Computed values

| Compound | System | Method | Average distance from each atom to its closest neighbor [Å] | Thickness excluding van der Waals radii [Å] | avg. NN distance at the Ni site (4 neighbors) [Å] |
|---|---|---|---|---|---|
| NiO | sheet, on the lattice of SnO | PBEsol | 1.906 | 0.472 | 1.906 |